With DFT (r2SCAN), we obtain for orthorhombic Au3Tm (100) [No. 59] (top layer Au3Tm, then Au3Tm) an isotropic surface stress f (tensile positive) of 1.8 N/m. With DFT (r2SCAN), we obtain for trigonal Al2Ni3Mn (01-12) [No. 164] (top layer Al2Ni3Mn, then Al2Ni3Mn) an isotropic surface stress f (tensile positive) of 2.6 N/m. With DFT (r2SCAN), we obtain for wurtzite-stannite MnCu2GeSe4 (010) (top layer 2 Se, then 2 Cu) an isotropic surface stress f (tensile positive) of 0.2 N/m. With r2SCAN+rVV10, we obtain for the (100) surface of Cd3ZnTe4 [P-43m] (ending in half a plane of Cd over 2 Te) an isotropic surface stress f (tensile positive) of 0.1 N/m.